crystal	space group	case	functional	result	lab value
HgAl3	P-6m2	-	DFT-PBEsol	density 6.499 g/cm³; mean distance to the nearest neighbour 2.842 Å; lattice constant a 3.008 Å; lattice constant c 9.178 Å; mean distance from the Hg site to its 12 nearest neighbours 2.979 Å	-
indium fluoride (InF3)	Pm-3m	(110) plane strained biaxially by -2%	DFT-PBE	density 3.954 g/cm³; mean distance to the nearest neighbour 2.075 Å; shortest distance from In to its first shell of neighbours 2.055 Å; longest distance from In to its first shell of neighbours 2.096 Å; strain normal to the (110) plane 1.915 %	unstrained InF3 (hexagonal, R-3c): density = 4.39 g/cm³ (298 K)
AgGeF6	P-1	-	DFT-PBE	density 4.224 g/cm³; mean distance to the nearest neighbour 1.872 Å; lattice constant a 5.094 Å; lattice constant b 5.382 Å; lattice constant c 5.500 Å; mean distance from the Ge site to its 6 nearest neighbours 1.841 Å	-
HfTaGe2Si2	C2	-	DFT-PBE	density 9.566 g/cm³; mean distance to the nearest neighbour 2.638 Å; lattice constant a 5.046 Å; lattice constant b 8.668 Å; lattice constant c 5.114 Å; β of the conventional cell 119.5 °	-